Computed values

Within MGGAC, ordered Ba0.5Sr0.5O (P-3m1, trigonal) is found to have a theoretical band gap of 3.24 eV.

Zn2In2S2Se3 (P-3m1) was studied in rev-vdW-DF2, where its bulk modulus equals 38 GPa.

Within PET-OMat-S (machine-learned potential), ordered W0.8Mo0.2N (P-6m2, hexagonal) (-0.5% biaxial strain in the (11-20) plane) is found to have a volume of 10.3 Å³ per atom.

Ti2TaS2Se4 (Cm, monoclinic) (on the lattice of TaSn2S2Se4) was studied in DFT-r2SCAN, where its density of states within about 0.2 eV of the Fermi level equals 0.458 states/eV per atom, its spin polarisation near the Fermi level equals 97.42 % and its largest spin moment on one atom equals 0.422 μB.